Sr3Ca2V3O13 [#2]
functional: r2SCAN+U
density: 3.84 g/cm³
energy above competing phases: 0 meV/atom

SrPbYTaO6 [#146]
functional: r2SCAN
density: 7.61 g/cm³
energy above competing phases: 26 meV/atom
cohesive energy: 6.40 eV/atom

Li2CN2 [#139]
functional: r2SCAN
density: 1.54 g/cm³
energy above competing phases: -366 meV/atom
cohesive energy: 4.83 eV/atom
lab value: density = 1.51 g/cm³ (tetragonal)

Li4MgPd4Al [#65]
functional: r2SCAN
density: 5.74 g/cm³
energy above competing phases: 18 meV/atom
cohesive energy: 3.36 eV/atom
states at Fermi level: 0.25 per eV per atom